DFT results

Crystal & Space group & System & Method & Remark & Highest Γ-point phonon frequency [cm⁻¹] \\
\hline
GaCo2LiO4 & I-42m, no. 121 & - & r²SCAN & without LO-TO splitting & 638 \\
PbAgBr3 & Pm, no. 6 & (001)-plane biaxial strain: +1.2% & GGA-PBEsol & without LO-TO splitting & 158 \\
MoNbCN & R3m, no. 160 & in the NbZrCN lattice & HSE & without LO-TO splitting & 640 \\
CoMo3 & Pm-3n, no. 223 & in the Mo3Al lattice & EAM (force field) & without LO-TO splitting & 323 \\
Tl2LaKI6 & R3, no. 146 & - & SevenNet-0 (machine-learned potential) & without LO-TO splitting & 110 \\
Y2AgC & R-3m & - & GGA-PBEsol & without LO-TO splitting & 424 \\
MgPd3O6 & Cmmm, no. 65 & - & PET-OMat-S (machine-learned potential) & without LO-TO splitting & 698 \\
chalcopyrite MgSiAs2 & I-42d, no. 122 & (001)-plane biaxial strain: +1.5% & GGA-PBEsol & without LO-TO splitting & 388 \\
Cs3FrI4 & Cmmm, no. 65 & in the FrCs3Br4 lattice & r²SCAN & without LO-TO splitting & 98 \\
Al3B2P3As2 & R3m, no. 160 & (0001)-plane biaxial strain: +0.75% & MACE-MPA-0 (machine-learned potential) & without LO-TO splitting & 558 \\
InOs2Ta & Fm-3m, no. 225 & - & HSE & without LO-TO splitting & 201 \\
NaK2Sb & F-43m, no. 216 & - & GGA-PBEsol & without LO-TO splitting & 139 \\